Computed values

1. ThLa$_{2}$K$_{3}$S$_{6}$ in C2/m: r2SCAN+rVV10 plasma energy ħω_p 1.80 eV, RMS Fermi velocity 2.94 ×10⁵ m/s, ρ$_{0}$ × λ 45.9 ×10⁻¹⁶ Ω m², minimum plasma energy ħω_p 1.49 eV, plasma frequency along the direction where it is highest 2.04 eV, ρλ along the most favorable axis 37.1 ×10⁻¹⁶ Ω m²
2. CrRhPt2 in I4/mmm: DFT-r2SCAN plasma energy ħω_p 4.99 eV, RMS Fermi velocity 3.59 ×10⁵ m/s, ρ$_{0}$ × λ 8.06 ×10⁻¹⁶ Ω m², minimum plasma energy ħω_p 4.27 eV, plasma frequency along the direction where it is highest 5.31 eV, ρλ along the most favorable axis 7.26 ×10⁻¹⁶ Ω m²
3. ZnIrNiSc in Pmmm: DFT-r2SCAN plasma energy ħω_p 3.42 eV, RMS Fermi velocity 5.88 ×10⁵ m/s, ρ$_{0}$ × λ 26.1 ×10⁻¹⁶ Ω m², minimum plasma energy ħω_p 3.09 eV, plasma frequency along the direction where it is highest 3.84 eV, ρλ along the most favorable axis 20.8 ×10⁻¹⁶ Ω m²
4. Zn$_{9}$Mg$_{2}$Sr$_{3}$ in Immm: DFT-r2SCAN plasma energy ħω_p 3.61 eV, RMS Fermi velocity 5.18 ×10⁵ m/s, ρ$_{0}$ × λ 21.8 ×10⁻¹⁶ Ω m², minimum plasma energy ħω_p 3.35 eV, plasma frequency along the direction where it is highest 4.07 eV, ρλ along the most favorable axis 17.1 ×10⁻¹⁶ Ω m²
5. Sc4Hf2Sn3C3 in C2/c: DFT-r2SCAN plasma energy ħω_p 3.38 eV, RMS Fermi velocity 5.21 ×10⁵ m/s, ρ$_{0}$ × λ 25.1 ×10⁻¹⁶ Ω m², minimum plasma energy ħω_p 1.60 eV, plasma frequency along the direction where it is highest 4.00 eV, ρλ along the most favorable axis 18.3 ×10⁻¹⁶ Ω m²
6. Cu$_{2}$MgSc in P4/mmm: DFT-r2SCAN plasma energy ħω_p 5.99 eV, RMS Fermi velocity 6.63 ×10⁵ m/s, ρ$_{0}$ × λ 9.40 ×10⁻¹⁶ Ω m², minimum plasma energy ħω_p 5.83 eV, plasma frequency along the direction where it is highest 6.29 eV, ρλ along the most favorable axis 7.94 ×10⁻¹⁶ Ω m²
7. PtEu$_{2}$Si$_{3}$ in P6/mmm: DFT-r2SCAN plasma energy ħω_p 2.37 eV, RMS Fermi velocity 2.41 ×10⁵ m/s, ρ$_{0}$ × λ 25.0 ×10⁻¹⁶ Ω m², minimum plasma energy ħω_p 2.35 eV, plasma frequency along the direction where it is highest 2.40 eV, ρλ along the most favorable axis 23.8 ×10⁻¹⁶ Ω m²
8. UInI$_{6}$ in C2/m: r2SCAN+rVV10 plasma energy ħω_p 0.79 eV, RMS Fermi velocity 1.91 ×10⁵ m/s, ρ$_{0}$ × λ 203 ×10⁻¹⁶ Ω m², minimum plasma energy ħω_p 0.19 eV, plasma frequency along the direction where it is highest 1.06 eV, ρλ along the most favorable axis 119 ×10⁻¹⁶ Ω m²
9. Pd$_{3}$CoAs$_{2}$ in Ibam: DFT-r2SCAN plasma energy ħω_p 3.36 eV, RMS Fermi velocity 4.20 ×10⁵ m/s, ρ$_{0}$ × λ 19.6 ×10⁻¹⁶ Ω m², minimum plasma energy ħω_p 1.90 eV, plasma frequency along the direction where it is highest 4.09 eV, ρλ along the most favorable axis 14.5 ×10⁻¹⁶ Ω m²
10. CrCs$_{2}$I$_{4}$ in I4/mmm: r2SCAN+U+rVV10 plasma energy ħω_p 1.60 eV, RMS Fermi velocity 6.29 ×10⁵ m/s, ρ$_{0}$ × λ 124 ×10⁻¹⁶ Ω m², minimum plasma energy ħω_p 0.25 eV, plasma frequency along the direction where it is highest 1.95 eV, ρλ along the most favorable axis 83.6 ×10⁻¹⁶ Ω m²
11. MnRuIr4 in Pmmm: DFT-r2SCAN plasma energy ħω_p 4.79 eV, RMS Fermi velocity 3.65 ×10⁵ m/s, ρ$_{0}$ × λ 8.69 ×10⁻¹⁶ Ω m², minimum plasma energy ħω_p 4.07 eV, plasma frequency along the direction where it is highest 5.79 eV, ρλ along the most favorable axis 6.11 ×10⁻¹⁶ Ω m²
12. V$_{3}$CP in Pnma: DFT-r2SCAN plasma energy ħω_p 2.70 eV, RMS Fermi velocity 2.16 ×10⁵ m/s, ρ$_{0}$ × λ 16.1 ×10⁻¹⁶ Ω m², minimum plasma energy ħω_p 2.58 eV, plasma frequency along the direction where it is highest 2.87 eV, ρλ along the most favorable axis 14.5 ×10⁻¹⁶ Ω m²
13. Cu$_{2}$La$_{5}$ in C2/c: DFT-r2SCAN plasma energy ħω_p 1.97 eV, RMS Fermi velocity 2.08 ×10⁵ m/s, ρ$_{0}$ × λ 28.7 ×10⁻¹⁶ Ω m², minimum plasma energy ħω_p 1.87 eV, plasma frequency along the direction where it is highest 2.04 eV, ρλ along the most favorable axis 26.2 ×10⁻¹⁶ Ω m²
14. dimolybdenum phosphide in P2$_{1}$/m: DFT-r2SCAN plasma energy ħω_p 3.80 eV, RMS Fermi velocity 4.01 ×10⁵ m/s, ρ$_{0}$ × λ 14.6 ×10⁻¹⁶ Ω m², minimum plasma energy ħω_p 2.59 eV, plasma frequency along the direction where it is highest 4.88 eV, ρλ along the most favorable axis 9.17 ×10⁻¹⁶ Ω m²
15. Zn$_{2}$CuHf$_{3}$ in P4/mmm: DFT-r2SCAN plasma energy ħω_p 3.09 eV, RMS Fermi velocity 2.81 ×10⁵ m/s, ρ$_{0}$ × λ 16.5 ×10⁻¹⁶ Ω m², minimum plasma energy ħω_p 2.96 eV, plasma frequency along the direction where it is highest 3.16 eV, ρλ along the most favorable axis 16.4 ×10⁻¹⁶ Ω m²
16. AgPd$_{2}$La in R-3m: DFT-r2SCAN plasma energy ħω_p 4.83 eV, RMS Fermi velocity 6.79 ×10⁵ m/s, ρ$_{0}$ × λ 14.6 ×10⁻¹⁶ Ω m², minimum plasma energy ħω_p 3.45 eV, plasma frequency along the direction where it is highest 5.38 eV, ρλ along the most favorable axis 12.0 ×10⁻¹⁶ Ω m²
17. NiCo$_{2}$P in I-4: DFT-r2SCAN plasma energy ħω_p 1.90 eV, RMS Fermi velocity 1.79 ×10⁵ m/s, ρ$_{0}$ × λ 28.0 ×10⁻¹⁶ Ω m², minimum plasma energy ħω_p 1.53 eV, plasma frequency along the direction where it is highest 2.48 eV, ρλ along the most favorable axis 17.4 ×10⁻¹⁶ Ω m²
18. CuPdCoZr$_{2}$ in P2$_{1}$/m: DFT-r2SCAN plasma energy ħω_p 2.89 eV, RMS Fermi velocity 2.75 ×10⁵ m/s, ρ$_{0}$ × λ 17.5 ×10⁻¹⁶ Ω m², minimum plasma energy ħω_p 2.08 eV, plasma frequency along the direction where it is highest 3.82 eV, ρλ along the most favorable axis 10.7 ×10⁻¹⁶ Ω m²
19. W2NiB2 in Immm: DFT-r2SCAN plasma energy ħω_p 3.41 eV, RMS Fermi velocity 3.89 ×10⁵ m/s, ρ$_{0}$ × λ 18.1 ×10⁻¹⁶ Ω m², minimum plasma energy ħω_p 3.32 eV, plasma frequency along the direction where it is highest 3.47 eV, ρλ along the most favorable axis 17.9 ×10⁻¹⁶ Ω m²
20. ordered Ba$_{0.5}$Sr$_{0.5}$Zn in P4/mmm: DFT-r2SCAN plasma energy ħω_p 4.32 eV, RMS Fermi velocity 5.86 ×10⁵ m/s, ρ$_{0}$ × λ 16.3 ×10⁻¹⁶ Ω m², minimum plasma energy ħω_p 3.76 eV, plasma frequency along the direction where it is highest 4.57 eV, ρλ along the most favorable axis 14.9 ×10⁻¹⁶ Ω m²
21. CrRh6Al5 in Immm: DFT-r2SCAN plasma energy ħω_p 1.95 eV, RMS Fermi velocity 2.53 ×10⁵ m/s, ρ$_{0}$ × λ 37.2 ×10⁻¹⁶ Ω m², minimum plasma energy ħω_p 1.79 eV, plasma frequency along the direction where it is highest 2.19 eV, ρλ along the most favorable axis 31.0 ×10⁻¹⁶ Ω m²
22. In$_{3}$AgMg$_{12}$ in P4/mmm: DFT-r2SCAN plasma energy ħω_p 6.39 eV, RMS Fermi velocity 9.71 ×10⁵ m/s, ρ$_{0}$ × λ 12.2 ×10⁻¹⁶ Ω m², minimum plasma energy ħω_p 5.51 eV, plasma frequency along the direction where it is highest 6.79 eV, ρλ along the most favorable axis 11.0 ×10⁻¹⁶ Ω m²
23. K3Mn4F12 in Im-3m: r2SCAN+U plasma energy ħω_p 1.82 eV, RMS Fermi velocity 3.47 ×10⁵ m/s, ρ$_{0}$ × λ 52.0 ×10⁻¹⁶ Ω m², transport spin polarization 100 %
24. Na$_{5}$TeO$_{6}$ in C2/m: DFT-r2SCAN plasma energy ħω_p 0.45 eV, RMS Fermi velocity 0.44 ×10⁵ m/s, ρ$_{0}$ × λ 113 ×10⁻¹⁶ Ω m², minimum plasma energy ħω_p 0.32 eV, plasma frequency along the direction where it is highest 0.58 eV, ρλ along the most favorable axis 71.2 ×10⁻¹⁶ Ω m²
25. Hf$_{2}$MgSc in P4mm: DFT-r2SCAN plasma energy ħω_p 2.63 eV, RMS Fermi velocity 3.02 ×10⁵ m/s, ρ$_{0}$ × λ 22.6 ×10⁻¹⁶ Ω m², minimum plasma energy ħω_p 1.76 eV, plasma frequency along the direction where it is highest 2.98 eV, ρλ along the most favorable axis 17.5 ×10⁻¹⁶ Ω m²
26. AlGa$_{5}$Ir$_{6}$ in Immm: DFT-r2SCAN plasma energy ħω_p 4.61 eV, RMS Fermi velocity 6.77 ×10⁵ m/s, ρ$_{0}$ × λ 19.1 ×10⁻¹⁶ Ω m², minimum plasma energy ħω_p 4.50 eV, plasma frequency along the direction where it is highest 4.80 eV, ρλ along the most favorable axis 18.5 ×10⁻¹⁶ Ω m²
27. MnTi$_{5}$ in P4/mmm: DFT-r2SCAN plasma energy ħω_p 2.96 eV, RMS Fermi velocity 2.37 ×10⁵ m/s, ρ$_{0}$ × λ 14.4 ×10⁻¹⁶ Ω m², minimum plasma energy ħω_p 2.22 eV, plasma frequency along the direction where it is highest 3.26 eV, ρλ along the most favorable axis 11.7 ×10⁻¹⁶ Ω m²
28. Pd$_{5}$RhCa$_{6}$ in Cmmm: DFT-r2SCAN plasma energy ħω_p 3.57 eV, RMS Fermi velocity 5.46 ×10⁵ m/s, ρ$_{0}$ × λ 22.2 ×10⁻¹⁶ Ω m², minimum plasma energy ħω_p 3.37 eV, plasma frequency along the direction where it is highest 3.69 eV, ρλ along the most favorable axis 20.8 ×10⁻¹⁶ Ω m²
29. Au$_{4}$Ti in I4/m: DFT-r2SCAN plasma energy ħω_p 2.76 eV, RMS Fermi velocity 3.67 ×10⁵ m/s, ρ$_{0}$ × λ 26.8 ×10⁻¹⁶ Ω m², minimum plasma energy ħω_p 2.16 eV, plasma frequency along the direction where it is highest 3.68 eV, ρλ along the most favorable axis 14.3 ×10⁻¹⁶ Ω m²
30. GaIrNi in Cm: DFT-r2SCAN plasma energy ħω_p 4.22 eV, RMS Fermi velocity 4.32 ×10⁵ m/s, ρ$_{0}$ × λ 14.0 ×10⁻¹⁶ Ω m², minimum plasma energy ħω_p 3.39 eV, plasma frequency along the direction where it is highest 4.83 eV, ρλ along the most favorable axis 11.7 ×10⁻¹⁶ Ω m²
31. InPd$_{6}$As in P4/mmm: DFT-r2SCAN plasma energy ħω_p 2.56 eV, RMS Fermi velocity 3.81 ×10⁵ m/s, ρ$_{0}$ × λ 35.0 ×10⁻¹⁶ Ω m², minimum plasma energy ħω_p 2.51 eV, plasma frequency along the direction where it is highest 2.59 eV, ρλ along the most favorable axis 34.1 ×10⁻¹⁶ Ω m²
32. B2 MgHo: DFT-r2SCAN plasma energy ħω_p 4.30 eV, RMS Fermi velocity 4.03 ×10⁵ m/s, ρ$_{0}$ × λ 11.4 ×10⁻¹⁶ Ω m²